We ran GGA-PBEsol on Ruddlesden-Popper Ca4Hf3O10 ((001) film at +2% biaxial strain, space group P21/c, the ideal Ruddlesden-Popper cell's axes a ≤ b, single domain at 0 K and fixed strain) (remark: not checked against measurements; the Ruddlesden-Popper cell can't hold tilts that may lower it) and found that its out-of-plane εr between E = −1 and +1 MV/cm is 21.3, its field-induced polarization perpendicular to the film at 1 MV/cm is 1.80 μC/cm² and its stored energy density at an out-of-plane field of 1 MV/cm is 0.90 J/cm³. We ran LDA on a rock-salt SrO supercell with 2 of its 16 Sr atoms replaced by Ba (one quasi-random cell, stress-free, space group Fmmm, pseudocubic axes a ≤ b ≤ c, single domain at 0 K and fixed strain) (remark: not checked against measurements) and found that its effective dielectric constant along the c axis over a ±1 MV/cm field range is 23.0, its induced polarization ΔPc (E ∥ c, 1 MV/cm) is 1.94 μC/cm² and its energy storage density at 1 MV/cm along c is 0.97 J/cm³. We ran LDA on Cd-doped BaZrO₃ perovskite (1 Cd replacing Ba per 8 f.u.) (unstressed, Pm symmetry, axes ordered a ≤ b ≤ c (pseudocubic), single domain, 0 K, fixed strain) (remark: not checked against measurements; the cell is polar, so this may be a frozen ferroelectric's response) and found that its dielectric constant along a between fields of ±1 MV/cm is 38.8, its induced polarization along the a axis at E = 1 MV/cm is 3.35 μC/cm² and its energy storage density at 1 MV/cm along the a axis is 1.67 J/cm³. When rutile TiO2 with 1 Y for Ti and 1 Sb for Ti in 16 formula units (lowest arrangement found, stress-free, space group Cm, the ideal rutile cell's axes a ≤ b, single domain at 0 K and fixed strain) is calculated with LDA (remark: the same calculation in r2SCAN+rVV10 missed its lab check; the rutile cell can't hold a distortion that may lower it; functionals disagree on how polar it is; the cell is polar, so this may be a frozen ferroelectric's response; undoped rutile TiO2 comes out much too soft), the dielectric constant along b between fields of ±1 MV/cm is 169, the polarisation response to a 1 MV/cm field along b, in the less polarisable sense is 14.86 μC/cm², the energy stored per unit volume in a 1 MV/cm field along the stiffer of the ±b directions is 5.76 J/cm³, the b-axis polarization induced by a 1 MV/cm field of the softer polarity is 14.98 μC/cm² and the stored energy density ∫E dP from 0 to 1 MV/cm along b, on the softer side of the P–E curve is 5.93 J/cm³. We ran r²SCAN+rVV10 with PBEsol's Born charges and ε∞ on a periodic (110) heterostructure of alternating SrTiO₃ and SrZrO₃ perovskite layers (stacking 2/2, all stresses relaxed, Pc structure, pc axes a ≤ b, single-domain state at 0 K, cell shape and size fixed) (remark: this method missed its lab check; the cell is polar, so this may be a frozen ferroelectric's response; omits the quantum motion that keeps real SrTiO3 non-polar) and found that its dielectric constant κ normal to the layers, averaged over the field range ±1 MV/cm is 70.3, its induced dipole moment per unit volume perpendicular to the layers at 1 MV/cm is 6.13 μC/cm² and its energy stored per unit volume at 1 MV/cm along the layer normal is 3.04 J/cm³. When (Zn, Sb) co-doped rutile TiO₂ with 2 Zn and 4 Sb on Ti sites in 12 formula units (lowest arrangement found, stress-free, space group Cmmm, the ideal rutile cell's axes a ≤ b, single domain at 0 K and fixed strain) is calculated with r²SCAN+rVV10 with PBEsol's Born charges and ε∞ (remark: this method missed its lab check; undoped rutile TiO2 comes out much too soft), the effective dielectric constant along the c axis over a ±1 MV/cm field range is 38.7, the induced polarization ΔPc (E ∥ c, 1 MV/cm) is 3.34 μC/cm² and the energy storage density at 1 MV/cm along c is 1.66 J/cm³. When perovskite SrZrO3 with 2 La for Sr and 1 Sr vacancy in 8 formula units (lowest arrangement found, stress-free, space group Pm, pseudocubic axes a ≤ b ≤ c, single domain at 0 K and fixed strain) is calculated with LDA (remark: not checked against measurements; the cell is polar, so this may be a frozen ferroelectric's response), the dielectric constant along a between fields of ±1 MV/cm is 35.0, the induced polarization along the a axis at 1 MV/cm for the stiffer field polarity is 2.93 μC/cm², the stored energy density at 1 MV/cm along a (stiffer field polarity) is 1.45 J/cm³, the electric-field-induced polarisation at 1 MV/cm along the softer of the ±a directions is 3.10 μC/cm² and the energy storage density at 1 MV/cm along the a axis, in the softer sense is 1.56 J/cm³. We ran r²SCAN+rVV10 with PBEsol's Born charges and ε∞ on a perovskite SrZrO₃ supercell of 8 formula units with 1 Zr replaced by Ca and 1 O removed (most favorable arrangement found, cell and ions relaxed, space group P1, pseudo-cubic axes with a ≤ b ≤ c, monodomain fixed-strain response at 0 K) (remark: not checked against measurements; the cell is polar, so this may be a frozen ferroelectric's response) and found that its dielectric constant along a between fields of ±1 MV/cm is 37.3, its induced polarization along the a axis at 1 MV/cm for the stiffer field polarity is 3.16 μC/cm², its stored energy density at 1 MV/cm along a (stiffer field polarity) is 1.56 J/cm³, its electric-field-induced polarisation at 1 MV/cm along the softer of the ±a directions is 3.28 μC/cm² and its energy storage density at 1 MV/cm along the a axis, in the softer sense is 1.63 J/cm³. We ran GGA-PBEsol on perovskite KNbO3 ((111) film at +2% biaxial strain, space group Cm, pseudocubic axes a ≤ b ≤ c, single domain at 0 K and fixed strain) (remark: the same calculation in r2SCAN+rVV10 missed its lab check; the cell is polar, so this may be a frozen ferroelectric's response) and found that its out-of-plane εr between E = −1 and +1 MV/cm is 31.5, its out-of-plane induced polarization at 1 MV/cm (stiffer sense) is 2.70 μC/cm² and its energy density ∫E dP on charging to 1 MV/cm in the stiffer of the two out-of-plane directions is 1.35 J/cm³. We ran r²SCAN+rVV10 with PBEsol's Born charges and ε∞ on LaLuO₃ perovskite (coherent (111) film at -2% biaxial strain, one P21/c domain, pseudocubic axes a, b, c from shortest to longest, 0 K, strain held constant) (remark: not checked against measurements) and found that its out-of-plane εr between E = −1 and +1 MV/cm is 28.2, its field-induced polarization perpendicular to the film at 1 MV/cm is 2.41 μC/cm² and its stored energy density at an out-of-plane field of 1 MV/cm is 1.20 J/cm³. When an anatase TiO₂ supercell of 16 formula units containing 3 substitutional B (Ti site) and 1 interstitial B (minimum-energy configuration among those examined, no residual stress, sp. gr. P1, anatase parent-cell axes (a ≤ b), monodomain at constant strain and 0 K) is calculated with r²SCAN+rVV10 with PBEsol's Born charges and ε∞ (remark: this method missed its lab check), the dielectric constant along a between fields of ±1 MV/cm is 33.9, the induced polarization along the a axis at 1 MV/cm for the stiffer field polarity is 2.87 μC/cm², the stored energy density at 1 MV/cm along a (stiffer field polarity) is 1.42 J/cm³, the electric-field-induced polarisation at 1 MV/cm along the softer of the ±a directions is 2.96 μC/cm² and the energy storage density at 1 MV/cm along the a axis, in the softer sense is 1.49 J/cm³.